DFT results

According to the Bethe-Salpeter equation for an X-ray absorption spectrum (on r2SCAN's bands), orthorhombic CsNaF$_2$ (space group Cmcm) (remark: at one of F's 2 sites) has a cross-section at the first peak of the F K edge by the Bethe-Salpeter equation of 2.14 Mb.